formula & symmetry & system & method & result \\
\hline
LaAgZn2 & Fm-3m & - & PBEsol & near-Fermi-level density of states (DOS, window half-width ≈ 0.2 eV) 0.394 states/eV per atom; average v$_{F}$ 4.822 10⁵ m/s \\
Ta$_{5}$Mn$_{4}$Ni & No. 123 & - & LDA & near-Fermi-level density of states (DOS, window half-width ≈ 0.2 eV) 0.604 states/eV per atom \\
WRh$_{2}$Al & No. 123 & +2% biaxial strain in the (100) plane, other dimensions held & vdW-DF-cx & near-Fermi-level density of states (DOS, window half-width ≈ 0.2 eV) 0.351 states/eV per atom; average v$_{F}$ 5.494 10⁵ m/s \\
URhSn$_{5}$ & No. 123 & - & PBEsol & near-Fermi-level density of states (DOS, window half-width ≈ 0.2 eV) 1.403 states/eV per atom; spin polarization ratio near the Fermi energy 55.92 %; largest on-site spin moment 2.157 μB \\